DFT results

Calculations on Cs(100) on MgO(100) with r2SCAN+rVV10 yield a smallest cross-interface atomic separation of 3.31 Å and an interface dipole Δ of 0.288 eV.

With r2SCAN+rVV10, we obtain for Nb$_{5}$Si$_{3}$(100) on BaS(100) a smallest cross-interface atomic separation of 2.51 Å.

Calculations on Nb$_{5}$Si$_{3}$(100) on KCl(100) with r2SCAN+rVV10 yield a smallest cross-interface atomic separation of 2.58 Å and an interface dipole Δ of 1.90 eV.

Calculations on TiSi$_{2}$(001) (Fddd) on SnF$_{4}$(001) with r2SCAN+rVV10 yield a smallest cross-interface atomic separation of 1.73 Å and an interface dipole Δ of -3.34 eV.

Calculations on BaO$_{2}$(001) on Si(100) with r2SCAN+rVV10 yield a smallest cross-interface atomic separation of 1.70 Å and an interface dipole Δ of -3.67 eV.

Calculations on P42/mnm RuO2(100) on P42/nmc ZrO2(100) with r2SCAN+rVV10 yield a smallest cross-interface atomic separation of 1.82 Å and an interface dipole Δ of 1.09 eV.

With r2SCAN+rVV10, we obtain for V$_{8}$N(100) on rhombohedral GeTe(11-20) a smallest cross-interface atomic separation of 2.47 Å and an interface dipole Δ of 0.249 eV.

With r2SCAN+rVV10, we obtain for β-W(100) on SnTe(100) a smallest cross-interface atomic separation of 2.73 Å and an interface dipole Δ of 0.858 eV.

With r2SCAN+rVV10, we obtain for Pt(100) on BiOCl(001) a smallest cross-interface atomic separation of 2.37 Å and an interface dipole Δ of 1.02 eV.

With r2SCAN+rVV10, we obtain for Mo(110) on monoclinic HfO$_{2}$(10-1) a smallest cross-interface atomic separation of 2.01 Å and an interface dipole Δ of 1.10 eV.

With r2SCAN+rVV10, we obtain for Fm-3m Al(111) on P63/m Si3N4(0001) a smallest cross-interface atomic separation of 1.90 Å and an interface dipole Δ of -0.619 eV.

Calculations on Sb(0001) on MgI$_{2}$(0001) with r2SCAN+rVV10 yield a smallest cross-interface atomic separation of 4.17 Å and an interface dipole Δ of 0.290 eV.

Calculations on Ti$_{2}$AlC(0001) on Zr$_{2}$N$_{2}$S(0001) with r2SCAN+rVV10 yield a smallest cross-interface atomic separation of 1.95 Å and an interface dipole Δ of 0.659 eV.

Calculations on Ru(10-11) on ScAlN$_{2}$(110) [wurtzite (10-10)] with r2SCAN+rVV10 yield a smallest cross-interface atomic separation of 2.01 Å and an interface dipole Δ of 1.88 eV.

Calculations on TiW(100) [bcc (100)] on Ba$_{3}$SiO$_{5}$(001) with r2SCAN+rVV10 yield a smallest cross-interface atomic separation of 1.96 Å and an interface dipole Δ of 3.74 eV.

Calculations on R-3m CdCl2(0001) on Fd-3m Si(111), fit 2 with r2SCAN+rVV10 yield a smallest cross-interface atomic separation of 2.27 Å.